Simulation summary

Task: estimate the r2SCAN+rVV10 result for C₁₂H₂F₈N₂ (#14).
Answer: formation energy -0.54 eV/atom